DFT results

[DD-r2SCANH] Al2PAs (Pmn21), -1.2% [010] uniaxial strain: computed E_gap = 2.49 eV